formula  space group  functional  remark  highest phonon wavenumber at q = 0 (without LO–TO splitting) [cm⁻¹]
Al6PAs2Sb3  P3m1  PBEsol  without LO-TO splitting  421